First-principles data

crystal	space group	system	theory	remark	result	measured
RhCu2Al4	Cmmm, No. 65	Ag-for-Cu substitution, on 1 of 8 sublattice sites	PBEsol	-	length of lattice vector a 6.112 Å; b-axis lattice constant 8.104 Å; length of lattice vector c 4.072 Å; ⟨d⟩ from the doped site to its 12 NNs 2.718 Å; volume change per atom 1.653 %	-
Sr2AuZn4Sn3	C222, No. 21	Co-for-Zn substitution (site 2 of 3), on 1 of 12 sublattice sites	r²SCAN	-	length of lattice vector a 6.354 Å; b-axis lattice constant 6.341 Å; length of lattice vector c 11.36 Å; ⟨d⟩ from the doped site to its 4 NNs 2.635 Å; volume change per atom -0.689 %	-
Ru4Ir	P-6m2	Co substituting for Ru (site 4 of 5), 12.5% Co	r²SCAN	-	length of lattice vector a 2.704 Å; length of lattice vector c 21.28 Å; ⟨d⟩ from the doped site to its 12 NNs 2.633 Å; volume change per atom -1.615 %	-
AuCu4Sn	F-43m, No. 216	Si-for-Sn substitution, on 1 of 4 sublattice sites	r²SCAN	doubtful: a label or description may not fit the structure that was computed	length of lattice vector a 6.967 Å	-
Mg3Zn4O7	Imm2, No. 44	Ca-for-Mg substitution (site 2 of 2), on 1 of 6 sublattice sites	r²SCAN	-	length of lattice vector a 3.265 Å; b-axis lattice constant 22.84 Å; length of lattice vector c 4.555 Å; ⟨d⟩ from the doped site to its 4 NNs 2.194 Å; volume change per atom 2.771 %	-
ScZrRuFe	F-43m, No. 216	-	PBEsol	-	length of lattice vector a 6.301 Å; mass density 7.780 g/cm3; average distance from each atom to its closest neighbor 2.729 Å; minimum distance between any two atoms 2.729 Å	-
C14 NbMn2	-	-	PBEsol	-	length of lattice vector a 4.754 Å; length of lattice vector c 7.792 Å; mass density 8.832 g/cm3; average distance from each atom to its closest neighbor 2.481 Å; minimum distance between any two atoms 2.311 Å	a = 4.87, c = 7.97 Å (C14)
Ag2CuSbSe4	I-42m, No. 121	-	r²SCAN	-	length of lattice vector a 5.750 Å; length of lattice vector c 12.47 Å; mass density 5.774 g/cm3; average distance from each atom to its closest neighbor 2.492 Å; minimum distance between any two atoms 2.420 Å	-
HfZrO	P3m1, No. 156	-	r²SCAN	-	length of lattice vector a 3.233 Å; length of lattice vector c 5.174 Å	-
Li2AgInCl6	R3	Sn substituting for In, 1 in 4	r²SCAN	-	length of lattice vector a 6.517 Å; length of lattice vector c 17.92 Å; ⟨d⟩ from the doped site to its 6 NNs 2.631 Å; volume change per atom 0.895 %	-
Sc3Ru2PdIn3	P-62m, No. 189	-	r²SCAN	-	length of lattice vector a 7.613 Å; length of lattice vector c 3.388 Å; mass density 7.692 g/cm3; average distance from each atom to its closest neighbor 2.781 Å; minimum distance between any two atoms 2.710 Å	-
LiGaSi2O6	C2/c	Sb substituting for Si, 1 in 8	HSE06	-	length of lattice vector a 9.698 Å; b-axis lattice constant 8.819 Å; length of lattice vector c 5.304 Å; ⟨d⟩ from the doped site to its 4 NNs 1.956 Å; volume change per atom 3.598 %	-
PtI3	P321, No. 150	-	PBEsol	-	length of lattice vector a 6.870 Å; length of lattice vector c 9.689 Å; mass density 7.242 g/cm3; average distance from each atom to its closest neighbor 2.707 Å; average bond length from Pt to its 6 closest atoms 2.729 Å	PtI3 (phase not stated): density 7.414 g/cm³ (298 K)
Nb2Ni9Cu	P4/mmm	W substituting for Nb, 1 in 8	r²SCAN	-	length of lattice vector a 3.607 Å; length of lattice vector c 10.66 Å; ⟨d⟩ from the doped site to its 12 NNs 2.525 Å; volume change per atom -0.304 %	-
rock-salt SnSe	Fm-3m, No. 225	Pb-for-Sn substitution, on 1 of 16 sublattice sites	r²SCAN	-	length of lattice vector a 6.033 Å; ⟨d⟩ from the doped site to its 6 NNs 3.054 Å; volume change per atom 0.531 %	-
Ba2Pd4ZnAs3	P-4m2, No. 115	Pt-for-Pd substitution (site 2 of 3), on 1 of 16 sublattice sites	r²SCAN	-	length of lattice vector a 4.532 Å; length of lattice vector c 10.21 Å; volume change per atom 0.180 %	-
MgZn2S3	Pmn21, No. 31	P-for-S substitution (next to 1 Mg and 3 Zn), on 1 of 12 sublattice sites	r²SCAN	-	length of lattice vector a 3.850 Å; b-axis lattice constant 11.63 Å; length of lattice vector c 5.540 Å; ⟨d⟩ from the doped site to its 4 NNs 2.376 Å; volume change per atom 0.507 %	-
KTaO3	Pm-3m	Pb substituting for K, 1 in 8	r²SCAN	-	length of lattice vector a 4.003 Å; ⟨d⟩ from the doped site to its 12 NNs 2.802 Å; volume change per atom 0.527 %	-
Fe7Co	I4/mmm, No. 139	-	r²SCAN	-	length of lattice vector a 4.027 Å; length of lattice vector c 11.43 Å	-
D022 TiAl3	-	-	r²SCAN	-	length of lattice vector a 3.825 Å; length of lattice vector c 8.557 Å	a = 3.85, c = 8.6 Å (TiAl3 type (DO22))
Sr5Ge2Si	I4/mcm, No. 140	Ga-for-Si substitution, on 1 of 4 sublattice sites	r²SCAN	-	length of lattice vector a 8.147 Å; length of lattice vector c 15.90 Å; ⟨d⟩ from the doped site to its 8 NNs 3.509 Å; volume change per atom 0.839 %	-
ZrTi2Sn2Se10	-	Ga-for-Sn substitution in a sheet, on 1 of 6 sublattice sites	r²SCAN	-	length of lattice vector a 3.694 Å; b-axis lattice constant 32.47 Å; thickness d from the bottommost to the topmost atom 3.428 Å; ⟨d⟩ from the doped site to its 6 NNs 2.661 Å; ΔA_atom/A_atom -1.036 %	-
ordered Mg0.875Zn0.125O	Pmmm, No. 47	-	r²SCAN	-	length of lattice vector a 2.975 Å; b-axis lattice constant 5.947 Å; length of lattice vector c 8.409 Å	-
chalcopyrite ZnSnP2	I-42d	Te substituting for Zn, 10% Te	HSE06	-	length of lattice vector a 5.719 Å; length of lattice vector c 11.43 Å; ⟨d⟩ from the doped site to its 4 NNs 2.811 Å; volume change per atom 2.478 %	-